First-principles data

With HSE, we obtain for interstitial Au in Ga3AlP4 in P-43m (an ordered alloy) (remark: a lower state may be missing; spin-orbit coupling matters here, and is left out; less sure for a partly filled d or f shell; this method missed its lab check) a transition level above valence band (+1/-1) of 1.58 eV and a transition level below conduction band (+1/-1) of 0.71 eV.
With PBE0-D3(BJ)//ωB97X-D3(BJ), we obtain for gaseous CoH(cod) (name: (1,5-cyclooctadiene)hydridocobalt) (remark: not checked against measurements) an anion vertical detachment energy of 0.70 eV.
With r2SCAN on r2SCAN+rVV10 geometries, we obtain for a Hf atom (bonded to 4 Br, and to 2 O of the surface) of intact adsorbed HfBr4 on hydroxylated monoclinic ZrO2(-111), with 4.5 bridging OH per nm² (coverage 0.75 per nm²) (remark: a bond of the surface opens) a Bader charge of Hf (ground state) of 2.40 e, a Bader charge of Hf (with the core hole, counting its charge) of 2.36 e and an adsorbate's gain of Bader electrons with the core hole (which overstates the charge transfer) of 0.34.
Calculations on the etch step *Ti + *OH + HCl(g) → *Ti-Cl + H2O(g) (HCl turning OH into H2O; once the site has reacted with 1 HCl) on bare anatase TiO2(001) (1.28 nm² cell) with r2SCAN+rVV10 (remark: not checked against measurements; a higher saddle may lie on the way; a lower path may exist; a spin crossing wasn't calculated; the path doesn't form the gaseous product; the saddle covers only a later part of the step; the surface is metastable, as it has a lower form) yield an activation barrier (from the adsorbed state) of 0.13 eV and a transition-state energy (relative to the separated reactants) of -0.25 eV.
Calculations on Pt(111): cyclo[CH<sub>2</sub>CH<sub>2</sub>CH<sub>2</sub>CH<sub>2</sub>CH<sub>2</sub>CH<sub>2</sub>CH<sub>2</sub>CH]* → cyclo[CH<sub>2</sub>CH<sub>2</sub>CH<sub>2</sub>CH<sub>2</sub>CH<sub>2</sub>CH<sub>2</sub>CHCH]* + H* with RPBE//rev-vdW-DF2 (remark: not checked against measurements) yield a reaction energy (each species adsorbed separately) of -0.31 eV.
With rev-vdW-DF2 on r2SCAN+rVV10 geometries, we obtain for the system of one F atom and a single unsupported 1H-WSe<sub>2</sub> sheet without defects (remark: barely checked against measurements) a binding energy (at its deepest site, against the free atom, positive if bound) of 1.94 eV and an energy relative to ½ F2 (at its deepest site) of -0.77 eV.
Calculations on platinum at a substitutional site adjacent to antimony at a substitutional site in c-silicon (charge 0, spin 1/2, about Cs symmetry, nucleus: Si with 4 Si at 2.35 to 2.37 Å, 3.85 Å from the atom with the most spin, mean of 2 alike) with HSE (remark: the isotropic part lacks core polarization) yield a principal ²⁹Si hyperfine value (smallest in size) of -32.7 MHz, a principal ²⁹Si hyperfine value (middle in size) of -34.2 MHz and a principal ²⁹Si hyperfine value (largest in size) of -48.2 MHz.
With transition-state theory with Eckart tunneling on PW6B95-D3(BJ)//ωB97X-D3(BJ), we obtain for the metathesis reaction ReF<sub>6</sub> + Zn(C<sub>2</sub>H<sub>5</sub>)<sub>2</sub> → Re(C<sub>2</sub>H<sub>5</sub>)F<sub>5</sub> + Zn(C<sub>2</sub>H<sub>5</sub>)F in the gas phase (remark: not checked against measurements; strong spin-orbit coupling is left out) a log10 of the rate constant in cm³ molecule⁻¹ s⁻¹ (100 °C, high-pressure limit) of -20.1, a log10 of the rate constant in cm³ molecule⁻¹ s⁻¹ (200 °C, high-pressure limit) of -19.1, a log10 of the rate constant in cm³ molecule⁻¹ s⁻¹ (300 °C, high-pressure limit) of -18.5 and a log10 of the rate constant in cm³ molecule⁻¹ s⁻¹ (400 °C, high-pressure limit) of -18.0.
With ωB97M(2) with measured sublimation enthalpies and rev-vdW-DF2's formation energy of the solid, we obtain for the reaction 8 AlH3(N(CH3)3)(g) + 1/2 [RuCl4]2(g) → RuAl6(s) + 2 AlHCl2(g) + 8 N(CH3)3(g) + 11 H2(g) (remark: the same calculation in ωB97M-V missed its lab check) a reaction enthalpy at 298 K of -6.48 eV.
Calculations on strontium substituting for aluminum in ordered AlSb<sub>0.75</sub>As<sub>0.25</sub> in P-43m (alloy with ordered site occupancies) with r2SCAN+rVV10 with HSE06 band edges (remark: this method missed its lab check on levels) yield a zero phonon line (electron capture at charge 0) of 0.87 eV, a relaxation energy (electron capture at charge 0) of 0.19 eV, a mean phonon energy (electron capture at charge 0) of 20 meV, a classical barrier to nonradiative capture (electron capture at charge 0) of 0.58 eV and an emission width at 300 K (electron capture at charge 0) of 0.24 eV.
With rev-vdW-DF2, we obtain for an ordered monolayer of the phosphonic acid C6H6F9O3P (R-PO(OH)2 → RPO3H* + ½ H2, R = 1H,1H,2H,2H-perfluorohexyl) on bare Au(111) substrate (packing density 2.29 molecules/nm², 1 per supercell) (remark: without the herringbone reconstruction) a number of gauche bonds in the tails of 0 per cell, a mean number of bonds to the surface of 2 per molecule and a mean bond length from the molecule's O to the surface's Au of 2.27 Å.
Calculations on the gas-phase protolysis PtH(CH3)2Cp + H2 → PtH2(CH3)Cp + CH4 with PW6B95-D3(BJ)//ωB97X-D3(BJ) (remark: the same calculation in ωB97M-V missed its lab check on transition metals' reaction enthalpies) yield a reaction enthalpy at 298 K of -78.4 kJ/mol.
With ωB97M-V/C-PCM//B3LYP-D4, we obtain for the breaking of the Si-N bond by H<sub>2</sub>F<sub>3</sub>⁻(aq) in SiN_x modeled as the cluster Si(NH<sub>2</sub>)F<sub>2</sub>-N(SiH<sub>3</sub>)<sub>2</sub> (3 extra explicit H2O, [etchant] = 1 M, associative pathway) (remark: this method missed its lab check; the change with temperature is unreliable; ωB97M-V's Si-N barriers are far below those from measured etch rates) a log10 of the Eyring rate per bond in s⁻¹ (80 °C, 1 mol/L of etchant) of 5.1.
Calculations on silver atoms randomly occupying rhodium lattice sites in Rh (metallic rhodium) in Fm-3m (5.8 defects per 100 lattice sites) with GGA-PBEsol yield a density of states at the Fermi level of 1.3 states/(eV atom).
Calculations on an OH-treated Ga dangling bond (N3 back-bonded) near the SiO<sub>2</sub>/GaN interface on the polar faces (0.7 Å deep in GaN, interface 1, Ga-face (0001) GaN/SiO<sub>2</sub>) with r²SCAN (remark: one site in one model; the site was built around H, so may be tight; a lower structure may be missing; the passivant also bonds to other atoms; its depth differs with its charge; not checked against measurements) yield a binding energy (positive if bound) relative to a free OH radical (Fermi level at the VBM of GaN) of 2.35 eV and a binding energy (positive if bound) relative to a free OH radical (Fermi level at mid-gap of GaN) of 3.53 eV.
Calculations on an oxygen divacancy in rhombohedral lanthanum aluminum oxide in R-3c (charge +2, atom: Al with 4 O at 1.83 to 1.91 Å, 1.9 Å from the defect) with PBEsol ΔSCF on r2SCAN geometries (remark: such values missed their lab check, which had only other elements) yield a core-level Al 2p binding-energy shift (relative to the perfect crystal) of -0.45 eV.
Calculations on the band of the rock of CH3 bonded to three Ru (4 modes per cell) at the reacting site before the step AlMe2* → AlMe* + Me* (earlier: AlMe3 monomer dissociates at its bond to Me) on bare Ru(0001) (1.0 nm² cell) with rev-vdW-DF2 (remark: such values missed their lab check in r2SCAN+rVV10; one Me had left the Al atom beforehand, which the equation doesn't show; other bonds also changed, which the equation doesn't show) yield a harmonic wavenumber (intensity-weighted mean) of 438 cm-1.
With r²SCAN, we obtain for Al on Ga's site next to Si on Ga's site in beta-Ga2O3 in C2/m (charge +1, at a 6-fold site of Ga and a 4-fold site of Ga, Cs symmetry, local vibrational mode: the 4th highest of 4, mostly of atoms other than the defect's Si and Al) (remark: its lab check passed, but had no case like this; may lie within the host's longitudinal optical band) a harmonic wavenumber of 825 cm-1.
With HSE06 on r2SCAN geometries, we obtain for an H atom (neighbours Zn at 1.67 Å (which has 3 O), Zn at 1.70 Å (2 O); nearest O at 2.58 and 2.75 Å) at an O vacancy holding one H (charge -1; as H on metal; the missing O was bonded to 1 Ga and 3 Zn; nearest metals Zn at 1.5 Å, Ga at 1.7 Å, Zn at 2.0 Å, Zn at 2.3 Å and Ga at 3.4 Å) in a-InGaZnO (In:Ga:Zn = 1:3:6) (remark: such values missed their lab check, which had only other elements; a learned potential made the glass; metals trap two of the electrons, and in HSE06 such forms are almost never as stable as charge +1) a quadrupole coupling C_Q of ²H of 0.059 MHz and a field-gradient asymmetry η of 0.42.
Calculations on a Ga atom (bonded to 4 O; 3.54 Å from the defect) at an O vacancy holding one H (charge -1; as H on metal; the missing O was bonded to 1 In and 2 Ga; nearest metals Ga at 1.7 Å, Ga at 1.8 Å, In at 2.4 Å, Zn at 2.8 Å and Zn at 3.2 Å) in glassy InGaZnO<sub>4</sub> with r²SCAN (remark: such values missed their lab check; a learned potential made the glass; metals trap two of the electrons, and in HSE06 such forms are almost never as stable as charge +1) yield a quadrupole coupling C_Q of ⁷¹Ga of -7.8 MHz and a field-gradient asymmetry η of 0.89.
Calculations on an O atom (bonded to 4 In; 2.75 Å from the defect) at an O vacancy with one H 3.9 Å away (charge +1; as H on metal; the missing O was bonded to 1 In and 3 Zn; the metals nearest to the vacant site are Zn at 2.0 Å, Zn at 2.1 Å, Zn at 2.4 Å, In at 2.5 Å and In at 3.0 Å) in amorphous In-Ga-Zn oxide (In:Ga:Zn = 3:1:1) with LAK on r2SCAN geometries (remark: such values missed their lab check; a learned potential made the glass; the sign means little, as η is near 1) yield a quadrupole coupling C_Q of ¹⁷O of 1.30 MHz.
With LAK on r2SCAN geometries, we obtain for an O atom (bonded to 3 In and 1 Ga; 2.50 Å from the defect) at an O vacancy holding one H (charge -1; as H on metal; the missing O was bonded to 2 In and 1 Ga; nearest metals Ga at 1.9 Å, In at 2.3 Å, In at 2.3 Å, In at 3.3 Å and In at 3.5 Å) in a-InGaZnO (In:Ga:Zn = 3:2:1) (remark: such values missed their lab check; a learned potential made the glass; it may ionize in a larger cell; metals trap two of the electrons, and in HSE06 such forms are almost never as stable as charge +1) a quadrupole coupling C_Q of ¹⁷O of 3.07 MHz.
With HSE06 (partly with r2SCAN force constants) + T-matrix and Boltzmann transport, we obtain for cadmium substituting for silicon in 4H-silicon carbide (hexagonal Si position in the 4H lattice, charge q = +1, 3 unpaired e⁻, free-carrier scattering omitted, defects at 1E20/cm3) (remark: the same calculation in r2SCAN missed its lab check on dopants that give free carriers; the defect's scattering is probably a little low; leaves out scattering by the defect's spin or reorientation; from a small supercell, whose images affect the defect strongly) a lattice thermal conductivity at 300 K (perpendicular to c) of 168 W/(m K) and a lattice thermal conductivity at 300 K (along c) of 148 W/(m K).
With CCSD(T)//ωB97X-D3(BJ), we obtain for the gas-phase dissociative ionization e⁻ + HfF3(NMe2) → HfF3 + NMe2⁺ (rearranged) + 2 e⁻ (remark: not checked against measurements) a thermochemical threshold energy at 0 K of 9.90 eV.